At the r2SCAN meta-GGA level, an O atom (bonded to 1 In, 1 Ga and 1 Zn; 3.45 Å from the defect) at interstitial H (charge +1; as a hydroxyl; nearest metals In at 2.4 Å, In at 2.6 Å, Ga at 2.9 Å, Ga at 3.0 Å and Zn at 3.2 Å) in low-density a-InGaZnO4 (ρ = 5.24 g/cm³) (remark: such values missed their lab check; a learned potential made the glass) shows a NQCC C_Q for ¹⁷O of 5.09 MHz and a ηQ of 0.33.